Simulation summary

Within r2SCAN-D4/SMD//B3LYP-D4, aqueous H₃PO₄ attack on the Sn-O bond joining Sn(OH)₃ and OZn(OH)(H₂O)₂ in a cluster model of an In/Ga/Zn/Sn oxide like IGZO or ITO (with 3 extra explicit water molecules and 1 M etchant, route where the new group first attaches to the metal) (remark: this method missed its lab check; in ωB97M-V/SMD it lies below a neighboring minimum, so is no barrier from that side; includes the metal's uptake of water; the metal may hold too few waters; forms with a further bridge, which can be much lower, were left out) is found to have a G_rel of the 2nd TS (H transfer, 25 °C, reference: reactants at infinite separation) of -149.4 kJ mol⁻¹.

Within PBE0-D3(BJ)/SMD//B3LYP-D4, aqueous Y-O scission with HF₂⁻ as the etching species (YCl₂(H₂O)-OY(OH)₂(H₂O) cluster for Y₂O₃) (with 3 extra explicit water molecules and 1 M etchant, route where the new group first attaches to the metal) (remark: this method missed its lab check; includes the metal's uptake of water; the metal may hold too few waters; forms with a further bridge, which can be much lower, were left out) is found to have a free energy of the second transition state (formation of the Y–F bond) relative to the isolated reactants at 25 °C of -94.2 kJ mol⁻¹.

Within PBE0-D3(BJ)/SMD//B3LYP-D4, Ge–Ge bond breaking in GeH(OH)₂–GeH₃ by hydrolysis under acid (H₃O⁺) in aqueous medium, a molecular model of germanium (explicit solvation by 3 extra waters, 1 molar etchant, direct channel, not via an adduct) (remark: this method missed its lab check; in ωB97M-V/SMD it lies below a neighboring minimum, so is no barrier from that side; probably too high, as the hydronium must stay beside the bond) is found to have a G(TS2, 2 H transfers) − G(separated reactants) at 25 °C of 165.7 kJ mol⁻¹.

cleavage of the Si-N bond of SiF₂-NH in ring SiF₂NH(SiH₂NH), a cluster model of silicon nitride, by HF plus H₃O⁺ in water (3 extra explicit H2O, [preassociated etchant] = 1 M, associative mechanism) was studied in ωB97M-V/C-PCM//B3LYP-D4 (remark: this method missed its lab check; in ωB97M-V/SMD it lies below a neighboring minimum, so is no barrier from that side; a structure keeps a stray imaginary mode), where its G(TS2) − G(separated reactants) for the Si–N bond-breaking step at 25 °C equals -79.6 kJ mol⁻¹.

Within LC-ωPBE-D3(BJ)/SMD//B3LYP-D4, aqueous Ge-Si scission with OH⁻ as the etching species (GeH(SiH₃)F-SiH₃ cluster for SiGe) (3 added explicit waters, c(etchant) = 1 mol/L, along the associative path) (remark: this method missed its lab check) is found to have a G(TS2) − G(separated reactants) for the Ge–Si bond-breaking step at 25 °C of 118.5 kJ mol⁻¹.

the aqueous-phase reaction of Ge(OH)₃-OH with water that breaks the Ge–O bond (model with 3 extra explicit waters, reacting associatively in pure water) was studied in ωB97M-V/SMD//B3LYP-D4 (remark: this method missed its lab check; in ωB97M-V/SMD it lies below a neighboring minimum, so is no barrier from that side), where its G(TS2, 2 H transfers) − G(separated reactants) at 25 °C equals 60.3 kJ mol⁻¹, its ΔG‡ of TS3 (step with 2 H transfers) with respect to the separated reactants at 25 °C equals 60.9 kJ mol⁻¹ and its fourth transition-state free energy with respect to infinitely separated reactants (germanium–oxygen bond cleavage, 25 °C) equals 31.9 kJ mol⁻¹.

Within ωB97M-V/C-PCM//B3LYP-D4, the oxidation of the Ga–As bond in the GaAs cluster model Ga(OH)₂(H₂O)-AsH₂ by H₂O₂ in aqueous solution (1 M etchant, +6 explicit H2O, multi-step oxidation) (remark: this method missed its lab check; probably too high, as this functional overestimates saddles with a long O-O bond; includes the metal's uptake of water; the metal may hold too few waters) is found to have a ΔG(isolated reactants → TS2) at 25 °C (As-O formation, Ga-As and O-O cleavage and H transfer in TS2) of 99.6 kJ mol⁻¹.

Within ωB97M-V/C-PCM//B3LYP-D4, the aqueous cleavage of the Si-N bond of SiF-NH at a corner of the cage Si4(NH)6, whose other corners bear H (a cluster model of silicon nitride) by F⁻ (3 further explicit waters, etchant at 1 mol/L, associative path) (remark: this method missed its lab check) is found to have a G_rel of the 2nd TS (H transfer, 25 °C, reference: reactants at infinite separation) of 37.3 kJ mol⁻¹ and an Int3 adduct free energy vs. free reactants (25 °C) of 37.7 kJ mol⁻¹.

B–O bond scission via acidic hydrolysis with H₃O⁺(aq) in the B(OH)₂–OSi(OH)₃ cluster model of borosilicate glass (4 added explicit waters, c(etchant) = 1 mol/L, along the associative path) was studied in r2SCAN-D4/SMD//B3LYP-D4 (remark: this method missed its lab check; in ωB97M-V/SMD it lies below a neighboring minimum, so is no barrier from that side; probably too high, as the hydronium must stay beside the bond), where its G_rel of the 2nd TS (H transfer, 25 °C, reference: reactants at infinite separation) equals 52.2 kJ mol⁻¹.

Within ωB97M-V/C-PCM//B3LYP-D4, aqueous Ge–N bond scission via acid hydrolysis with H₃O⁺ in a GeF₃-NH₂ cluster representing the oxidized surface of germanium nitride (3 added explicit waters, c(etchant) = 1 mol/L, along the associative path) (remark: this method missed its lab check; in ωB97M-V/SMD it lies below a neighboring minimum, so is no barrier from that side) is found to have a G_rel of the 2nd TS (H transfer, 25 °C, reference: reactants at infinite separation) of 16.8 kJ mol⁻¹.

Within r2SCAN-D4/SMD//B3LYP-D4, the aqueous reaction Si(NHSiH₃)₂(NH₂)-NHSiH₃ + HF₂⁻ (Si–N scission, SiN_x cluster model) (3 added explicit waters, c(etchant) = 1 mol/L, along the associative path) (remark: this method missed its lab check; in ωB97M-V/SMD it lies below a neighboring minimum, so is no barrier from that side) is found to have a G(TS2, 2 H transfers) − G(separated reactants) at 25 °C of 23.6 kJ mol⁻¹.

aqueous Si-Ge scission with HF₂⁻ as the etching species (Si(GeH₃)(OH)F-GeH₃ cluster for SiGe) (3 added explicit waters, c(etchant) = 1 mol/L, along the associative path) was studied in ωB97M-V/C-PCM//B3LYP-D4 (remark: this method missed its lab check; the vibrations don't confirm a saddle), where its G(TS2) − G(separated reactants) for the Si–Ge bond-breaking step at 25 °C equals 36.1 kJ mol⁻¹.

the cleavage of the Si–N bond of the silicon nitride cluster model Si(NH₂)₂(OH)-NHSiH₃ by HF in aqueous solution (2 added explicit waters, c(etchant) = 1 mol/L, along the associative path) was studied in DLPNO-CCSD(T)/CBS//B3LYP-D4 plus ωB97M-V/SMD solvation (remark: this method missed its lab check; in ωB97M-V/SMD it lies below a neighboring minimum, so is no barrier from that side), where its G_rel of the 2nd TS (H transfer, 25 °C, reference: reactants at infinite separation) equals -2.2 kJ mol⁻¹, its ΔG(separated reactants → H-transfer TS3) at 25 °C equals -4.2 kJ mol⁻¹ and its relative Gibbs energy of TS5 (H transfer, 25 °C, separated reactants = 0) equals -11.7 kJ mol⁻¹.

Si–Ge bond cleavage in SiH(OH)₂-GeH₃ (SiGe cluster model) by OH⁻ and N(CH₃)₄⁺ in aqueous solution (3 extra explicit H2O, [preassociated etchant] = 1 M, associative mechanism) was studied in ωB97M-V/C-PCM//B3LYP-D4 (remark: this method missed its lab check; in ωB97M-V/SMD it lies below a neighboring minimum, so is no barrier from that side), where its G(TS2) − G(separated reactants) for the Si–Ge bond-breaking step at 25 °C equals -21.2 kJ mol⁻¹.

the aqueous cleavage of the Zr-N bond of Zr(OH)3-NH2 (a cluster model of the oxidised surface of a nitride of Zr) by HCl (3 further explicit waters, etchant at 1 mol/L, its parts already together, a path on which the metal first binds the new group) was studied in ωB97M-V/C-PCM//B3LYP-D4 (remark: this method missed its lab check; includes the metal's uptake of water; the metal may hold too few waters), where its Gibbs energy of the second transition state relative to the separated reactants, Zr–O forms and Zr–N breaks, 25 °C equals -135.2 kJ mol⁻¹.

Within LC-ωPBE-D3(BJ)/SMD//B3LYP-D4, the cleavage of the Si–N bond of the silicon nitride cluster model SiF₃-NHSiH₃ by HF in aqueous solution (2 added explicit waters, c(etchant) = 1 mol/L, along the associative path) (remark: this method missed its lab check; in ωB97M-V/SMD it lies below a neighboring minimum, so is no barrier from that side) is found to have a G_rel of the 2nd TS (H transfer, 25 °C, reference: reactants at infinite separation) of 8.1 kJ mol⁻¹.